First-principles data

## corundum (aluminum(III) oxide), nitrogen substitutional on oxygen adjacent to a zinc substitutional on aluminum, defect charge +1, electron spin 1/2, point symmetry ~C1
DD-PBE0 on HSE06 geometries results
remark: this charge is never the stable one
N↑ − N↓ summed over all Al atoms: 0.01 electrons
N↑ − N↓ summed over all N atoms: 0.74 electrons
N↑ − N↓ summed over all O atoms: 0.23 electrons
N↑ − N↓ summed over all Zn atoms: 0.02 electrons